a free-standing (001) film of 8 cation layers cut from polar orthorhombic (Pca21) HfO2, polar axis c, bare, faces named by its polarization as cut by PBEsol on r2SCAN+rVV10 geometries (remark: not checked against measurements; the film left that phase as it relaxed, and what it became depends on the search) => slab energy in excess of the bulk crystal divided by the total area of both surfaces 1.434 J/m^2, energy with respect to the bulk monoclinic (P21/c) phase 353.1 meV per cation, vacuum level on the side the polarization points toward minus that on the opposite side 0.00 eV
CH3C(CH2)C(CH3)CHO adsorbed on Ru(10-15) by rev-vdW-DF2 (remark: this method missed its lab check) => ΔEf (vs. CH₄(g), H₂O(g), H₂(g)) 3.00 eV
nitrogen incorporated in place of oxygen in the amorphous InGaZnO₄ network, O site originally coordinated by two Ga (1.83, 1.85 Å) and one Zn (1.96 Å), Fermi level at the CBM, referenced to ½N₂ and ½O₂ by HSE06 (remark: a learned potential made the glass; not checked against measurements, and a related check on crystals missed; one site in one model) => formation energy in charge state +1 5.93 eV, formation energy in charge state -1 4.01 eV
gaseous RhF4 by ωB97M-V//PBE0-D3(BJ) => energy of the broken-symmetry doublet relative to the quartet 58.8 kJ/mol
CH₃CH(CH₃)NCHCHNC(CH₃)CH₃* → CH₃CH(CH₃)NCHCHNC(CH₂)CH₃* + H* on Ni/Si-terminated NiSi(111) by rev-vdW-DF2 (remark: this method missed its lab check; the surface itself rearranges) => activation barrier relative to the adsorbed reactant 0.88 eV
one B atom in Rh(100) (substitutional site, top surface layer), B displaced from the lattice site after relaxation by rev-vdW-DF2 => height of the boron atom over the uppermost atoms of the pristine surface 0.27 angstrom, off-center displacement of B 1.91 angstrom, nearest-neighbor B–Rh distance 2.00 angstrom, net Bader charge of B 0.27 e, maximum relaxation distance of any host atom 0.14 angstrom
amorphous TiO₂ surface with an OH density of 4.1 nm⁻², full inhibitor layer of trimethoxy(propyl)silane (bound by Si(nPr)(OMe)3 + H* → SiC5H13O2* + CH4O), surface cell area 1.46 nm², 2.0 molecules nm⁻² by rev-vdW-DF2//r2SCAN+rVV10 (remark: r2SCAN+rVV10 missed its lab check on layers' densities and losses; one patch of a glass that a learned potential made; sensitive to the site) => mean reaction energy per molecule -0.79 eV, ΔEr of re-attaching the weakest-held molecule -0.64 eV
gas-phase reaction ZrCl3(NC4H8) → ZrCl3 + NC4H8, NC4H8: pyrrolidino by ωB97M-V//PBE0-D3(BJ) (remark: not checked against measurements) => ΔH_diss(298 K) of the bond 366.1 kJ mol⁻¹, Gibbs free energy of reaction at 298 K and 1 bar 316 kJ mol⁻¹, Gibbs free energy of reaction at 500 K and 1 bar 279 kJ mol⁻¹, Gibbs free energy of reaction at 700 K and 1 bar 242 kJ mol⁻¹
alpha-alumina, Hᵢ–C_Al, q = -1, S = 1/2, approximately C1 symmetry by r2SCAN on HSE06 geometries (remark: this charge is never the stable one) => total aluminum spin population 0.03 electrons, total carbon spin population 0.71 electrons, total hydrogen spin population 0.02 electrons, total oxygen spin population 0.25 electrons
polar orthorhombic (Pca21) ZrO2 with Gd on 6.25% of the cation sites and compensating vacancies on 1.56% of the O sites, clamped to the polar phase's (111) plane at -1% biaxial strain, in its own lowest orientation, one quasi-random Zr30Gd2O63 cell by HSE06 on r2SCAN+rVV10 geometries (remark: not checked against measurements) => relative energy (polar Pca2_1 film = 0) -0.7 meV per formula unit
the gas-phase dissociative ionization e⁻ + SiMe3(OMe) → SiMe3 + OCH3⁺ (rearranged) + 2 e⁻ by CCSD(T)//ωB97X-D3(BJ) (remark: not checked against measurements) => thermochemical reaction threshold ΔE(0 K) 12.25 eV
alpha-SnO (space group P4/nmm), interstitial Zn, in the growth that favours it most, with chemical potentials relative to the elements of -0.41 eV for Zn by r2SCAN+rVV10 with HSE06 band edges (remark: an unsure finite-size correction; a lower state may be missing; not checked against measurements) => defect formation energy at the valence band maximum (q = +2) 2.46 eV, formation energy for EF in the middle of the band gap 2.73 eV
aqueous conversion of [La(HO2)3(H2O)3] (roughly tricapped trigonal prismatic, singlet, ligand bound by 3 O and 3 OH, protonated at coordinated O ×3) to [La(HO2)3(H2O)2] (square antiprismatic, singlet, ligand bound by 3 O and 3 OH, protonated at coordinated O ×3), balanced by liquid water; ligand, in any protonation state: peroxide by r2SCAN-D4/SMD//B3LYP-D4 with no outer waters (remark: not checked against measurements) => ΔG° at 25 °C 2.7 kJ mol⁻¹
amorphous multicomponent oxide with In, Ga and Zn cations in a mole ratio of 1:4:1, O atom (bonded to 2 Ga and 1 Zn; 2.91 Å from the defect) at an O vacancy holding one H (charge -1; as H on metal; the missing O was bonded to 3 Ga; nearest metals Ga at 1.8 Å, Ga at 2.2 Å, Ga at 2.4 Å, Ga at 2.8 Å and Zn at 3.2 Å) by r2SCAN (remark: such values missed their lab check; a learned potential made the glass; it may ionize in a larger cell; metals trap two of the electrons, and in HSE06 such forms are almost never as stable as charge +1) => ¹⁷O quadrupole coupling C_Q (eQV_zz/h) 4.35 MHz, quadrupole asymmetry parameter η 0.56
RuCl(CO)₂(ads) → Ru(CO)₂(ads) + Cl(ads) on Al-terminated RuAl(100) by RPBE//rev-vdW-DF2 => activation barrier relative to the adsorbed reactant 0.15 eV
ZrO₂ (Pca2₁), (111)-oriented layer strained biaxially by +1%, whole-crystal polarization flip by way of the tetragonal polymorph by r2SCAN (remark: not checked against measurements) => energy barrier for polarization reversal 36.9 meV per formula unit, Ps = ΔP/2 along the c axis 48.8 μC/cm2